DFT results

monoclinic AlScO3 (space group Cm, No. 8)
functional: DFT-PBEsol
ΔH_f: -3.22 eV/atom

Cs2Pb2Cl3Br3 (space group P-4m2)
functional: rSCAN
remark: doubtful: it includes the strain energy of another functional's geometry
ΔH_f: -1.64 eV/atom

monoclinic Al7CuNb2Ta (space group Cm, No. 8)
functional: DFT-PBE
ΔH_f: -0.27 eV/atom

trigonal NiPtCoFe3 (space group P3m1, No. 156)
functional: DFT (r2SCAN)
remark: doubtful: it includes the strain energy of another functional's geometry
ΔH_f: -0.08 eV/atom

rhombohedral ordered AlP0.6Sb0.4 (space group R3m, No. 160)
functional: DFT-PBEsol
remark: doubtful: it includes the strain energy of another functional's geometry
ΔH_f: -0.31 eV/atom

rhombohedral FeAuC2O6 (space group R-3, No. 148)
functional: DFT (LDA)
remark: not the ground state
ΔH_f: -1.19 eV/atom

tetragonal AgPtTi2 (space group P4/mmm, No. 123)
functional: DFT-PBE
ΔH_f: -0.41 eV/atom

monoclinic ordered Ta0.5Nb0.5N (space group C2, No. 5)
functional: PET-MAD-S 1.6 (machine-learned potential)
ΔH_f: -1.30 eV/atom